| Crystal | System | Method | Remark | Result |
|---|---|---|---|---|
| non-crystalline Y₂Si₂O₇ | reaction Y-O + HF → Y-F + H-O of one molecule with one Y-O bond, at one 2.41 Å bond picked for a low transition state, with the attacked Y bonded to 8 O, and the leaving O to 1 Si and 3 Y at angles of 96°, 101° and 151° to the bond, in the product | r²SCAN+rVV10 | a learned potential made the glass; other bonds change too; the molecule falls apart with no barrier; the attacked bond doesn't fully break | Bader charge on the attacked Y atom 2.34 e; QTAIM charge of the leaving O atom -1.51 e; net atomic charge of the molecule's F from Bader analysis -0.80 e; partial charge (Bader) on the transferred H 0.66 e |
| reaction SiOC(CH3)(CHC(CH3)(O))* → acac* + Si* on Si-terminated IrSi(011) (axes b < a < c) | acac: acetylacetonate | rev-vdW-DF2 | this method missed its lab check | activation barrier relative to the adsorbed reactant 1.02 eV |
| Si(OEt)4 adsorbed on bare C54-TiSi2(001) | molecularly adsorbed at 0.64 per nm² | optB88-vdW | not checked against measurements; the thin slab distorts; the surface is metastable, as it has a lower form | adsorption energy, defined as E(adsorbate/surface) − E(surface) − E(free adsorbate) -2.09 eV |
| bare Si(100) p(2×2) surface with tilted dimers | N atom (in C3H10NSi; bonded to H and Si, and to Si of the surface) of reacted SiMe3(NHSiMe3) (split into C3H9Si (on Si) and C3H10NSi (on Si)), surface concentration Γ = 0.85 nm⁻² | r²SCAN on r²SCAN+rVV10 geometries | other products may be lower | Bader effective charge of nitrogen in the ground state -1.96 e; final-state Bader charge of N, including the core-hole charge -1.56 e; Bader electron gain ΔN of the adsorbate in response to core ionization (overestimates the transferred charge) 0.17 |